Ag (space group Fm-3m), (311) surface, 4.9 Å film by PBEsol+D3(BJ) → density of states within about 0.2 eV of the Fermi level 0.309 states/eV per atom
ZnSnSiO5 (space group C2/c) by r2SCAN → formation energy -2.2 eV per atom